{"formula": "TiCr2", "sg": "Fd-3m", "case": "Y substituting for Ti, 1 in 8", "xc": "DFT-r2SCAN", "energy of substitution [eV]": 2.49}
{"formula": "rutile vanadium(IV) oxide", "sg": "P4₂/mnm, No. 136", "case": "La_V center, 1 out of 8", "xc": "DFT-r2SCAN", "remark": "doubtful", "energy of substitution [eV]": -1.01}
{"formula": "alpha-cristobalite germanium(IV) oxide", "sg": "P4₁2₁2, No. 92", "case": "P_O center, 1 out of 16", "xc": "vdW-DF-cx", "remark": "doubtful: it includes the strain energy of another functional's geometry", "energy of substitution [eV]": 4.37}
{"formula": "ZnCrSF₅", "sg": "P1, No. 1", "case": "Hg_Zn center (4-fold site), 1 out of 4", "xc": "DFT-HSE06", "energy of substitution [eV]": 2.56}